Simulation summary

Calculations on oxygen at an interstitial site adjacent to oxygen replacing nitrogen in beta-Si3N4 (charge 0, spin 1/2, on the N site with 3 Si at a mean 1.73 Å, about Cs symmetry, nucleus: N with 3 Si at 1.74 Å, 2.63 Å from the atom with the most spin) with HSE06 yield a smallest-magnitude principal value of the ¹⁴N hyperfine tensor of -0.55 MHz, a nitrogen-14 hyperfine interaction tensor eigenvalue with the middle absolute value of -0.57 MHz, a ¹⁴N HFC tensor principal value of greatest magnitude of 2.27 MHz and a core-polarization correction to the ¹⁴N Fermi-contact hyperfine coupling of -0.74 MHz.